Calculated properties

Compound; Case; Functional; Remark; ²H quadrupole coupling constant C_Q [MHz]; Asymmetry parameter of the nuclear quadrupole interaction
In-Ga-Zn oxide (amorphous, 10:1:1 metal atomic ratio); "H atom (neighbours In at 1.82 Å (which has 5 O), In at 2.15 Å (5 O); nearest O at 2.75 and 2.76 Å) at interstitial H (charge -1; as H on metal; nearest metals In at 1.8 Å, In at 2.1 Å, In at 2.9 Å, In at 2.9 Å and In at 3.2 Å)"; LAK on r2SCAN geometries; "such values missed their lab check, which had only other elements; a learned potential made the glass; usually not the lowest form at this charge"; 0.053; 0.30
amorphous InGaZnO4; "H atom (neighbours Ga at 1.64 Å (which has 3 O), Zn at 1.86 Å (2 O); nearest O at 2.53 and 2.73 Å) at an O vacancy holding one H (charge -1; as H on metal; the missing O was bonded to 1 In, 2 Ga and 1 Zn; nearest metals Zn at 1.8 Å, Ga at 2.2 Å, Ga at 2.4 Å, In at 2.5 Å and Ga at 2.9 Å)"; LAK on r2SCAN geometries; "such values missed their lab check, which had only other elements; a learned potential made the glass; it may ionize in a larger cell; metals trap two of the electrons, and in HSE06 such forms are almost never as stable as charge +1; includes a lasting rearrangement of the glass"; 0.053; 0.32